compound; symmetry; system; theory; remark; energy measured from that of the P3m1 ordering with an unlike-pair fraction of 17% [meV atom⁻¹]
MgZnO2; P3m1; P3m1 order with 50% unlike pairs; AM05+U; doubtful: it includes the strain energy of another functional's geometry; -4.957